First-principles data

With r²SCAN, we obtain for amorphous La0.6Si0.33Te0.07O1.7 (remark: a learned potential made the glass) an ε(0) of 17.4.
Calculations on amorphous Si0.61La0.39O1.805 with r2SCAN+rVV10 (remark: a learned potential made the glass) yield a gravimetric density of 4.182 g/cm³, a modulus of elasticity in tension of 78.4 GPa, an average number of nearest neighbors per cation of 5.32, an average bond length of 2.110 Å and a formation energy per atom of -3.31 eV/atom.
Calculations on amorphous As23Ge5Se72 with r2SCAN+rVV10 (remark: a learned potential made the glass) yield a gravimetric density of 4.330 g/cm³, a modulus of elasticity in tension of 14.5 GPa, an average coordination number Z of 2.33, an average bond length of 2.403 Å and a formation energy per atom of -0.0343 eV/atom.
With r²SCAN, we obtain for amorphous SiAlOxNy (Si:Al = 66:34, O:N = 89:11) (remark: a learned potential made the glass) an ε(0) of 5.48.
Calculations on amorphous Ge0.3Te0.34S0.36 with r²SCAN (remark: a learned potential made the glass) yield an ε(0) of 13.7.
Calculations on amorphous Ge0.34Si0.3Te0.36 with r2SCAN with HSE06's shift (remark: a learned potential made the glass; this method failed a lab check: Tauc gap, between like materials) yield a computed optical band gap (Tauc) of 0.634 eV.
Calculations on amorphous Hf<sub>17.7</sub>Al<sub>12.9</sub>Ta<sub>4.2</sub>O<sub>65.2</sub> with r2SCAN with HSE06's shift (remark: a learned potential made the glass) yield a computed optical band gap (Tauc) of 5.10 eV and an optical constant n at 633 nm of 1.981.
With a learned potential, we obtain for amorphous Si0.9Sr0.1O1.9 a specific mass of 2.423 g/cm³, a total atom concentration of 65.67 atoms/nm³ and a coordination number averaged over all cations of 4.235.
Calculations on amorphous Ga0.39In0.34Sn0.27O1.64 with r2SCAN with HSE06's shift (remark: a learned potential made the glass) yield an optical constant n at 633 nm of 2.038.
Calculations on amorphous Si70B15Y15 oxide with r²SCAN (remark: a learned potential made the glass) yield an ε(0) of 5.36.
Calculations on amorphous AlSiOxNy (Al:Si = 53:47, O:N = 74:26) with r2SCAN+rVV10 (remark: a learned potential made the glass) yield a gravimetric density of 2.940 g/cm³, a modulus of elasticity in tension of 150 GPa, an average number of nearest neighbors per cation of 4.23, an average bond length of 1.758 Å and a formation energy per atom of -2.54 eV/atom.
Calculations on amorphous LaMgSrOxNy (La:Mg:Sr = 80:12:8, O:N = 94:6) with r2SCAN with HSE06's shift (remark: a learned potential made the glass) yield a computed optical band gap (Tauc) of 3.38 eV and an optical constant n at 633 nm of 2.099.